protolytic elimination of HCl from SiHCl3 + CH3CH(CH3)OH to form SiHCl2OCH(CH3)2 in the gas phase
functional: ωB97M-V//ωB97X-D3(BJ)
Gibbs energy of reaction at 100 °C and 1 bar: -18.7 kJ/mol
Gibbs energy of reaction at 200 °C and 1 bar: -14.8 kJ/mol
Gibbs energy of reaction at 300 °C and 1 bar: -10.9 kJ/mol
Gibbs energy of reaction at 400 °C and 1 bar: -6.9 kJ/mol

gas-phase reaction Si(CH3)2(N(CH3)2)2 + SiH3NHSiH3 → Si(CH3)2(N(CH3)2)(N(SiH3)2) + HN(CH3)2, second reactant: a molecular model of an imide bridge; surface modeled: silicon nitride
functional: ωB97M-V//ωB97X-D3(BJ)
remark: not checked against measurements
Gibbs energy of reaction at 100 °C and 1 bar: -17.6 kJ/mol
Gibbs energy of reaction at 200 °C and 1 bar: -17.5 kJ/mol
Gibbs energy of reaction at 300 °C and 1 bar: -17.4 kJ/mol
Gibbs energy of reaction at 400 °C and 1 bar: -17.5 kJ/mol